Simulation summary

| crystal | system | theory | remark | E_vac(with adsorbate) − E_vac(without adsorbate) [eV] |
|---|---|---|---|---|
| am-SiO2 with a surface OH concentration of 4.1 per nm² | adsorbed product of the step O-H* + (O)2Hf(NEtMe)2* → (O)3Hf(NEtMe)* + HNEtMe (earlier: Hf(NEtMe)4 binds at O-H and loses NEtMe as HNEtMe, then the grafted group loses NEtMe as HNEtMe to another O-H), coverage = 0.69/nm2 | r²SCAN on r²SCAN+rVV10 geometries | one small patch, and a learned potential made the glass; the surface is metastable, as it has a lower form; the product may have lower forms | -0.48 |
| am-InGaZnO4 with a surface OH concentration of 6.9 per nm² | reacted SiH2I2 (split into SiH2 (on O), I (on Zn) and I (on In)), coverage = 0.86/nm2 | r²SCAN on r²SCAN+rVV10 geometries | one small patch, and a learned potential made the glass; the surface is metastable, as it has a lower form; other products may be lower | 1.06 |